Computed values

| compound | symmetry | case | functional | remark | result |
|---|---|---|---|---|---|
| SrVO5SeF | Pbca, #61 | substitutional Ni on the vanadium site (Ni_V) | DD-RSH-CAM | - | E(2−/3−) - E_VBM 5.57 eV; E_CBM - E(2−/3−) 0.77 eV |
| rock-salt RbH | Fm-3m | H vacancy | DD-RSH-CAM | - | E(+/0) - E_VBM 3.67 eV; E_CBM - E(+/0) 2.06 eV; E(0/−) - E_VBM 5.20 eV; E_CBM - E(0/−) 0.54 eV |
| Ba3ZnPtO6 | R-3c | F on O's site | HSE06 hybrid DFT | - | E(+/0) - E_VBM 2.06 eV; E_CBM - E(+/0) 2.25 eV; E(0/−) - E_VBM 2.39 eV; E_CBM - E(0/−) 1.93 eV |
| m-HfO2 | - | defect pair of substitutional La on the Hf site and substitutional Al on the Hf site (LaHf–AlHf) | r2SCAN meta-GGA | the host may rearrange around Al_Hf–La_Hf(+1); a lower state of Al_Hf–La_Hf(+1) may be missing; the host may rearrange around Al_Hf–La_Hf(0) | E(+/0) - E_VBM -0.39 eV |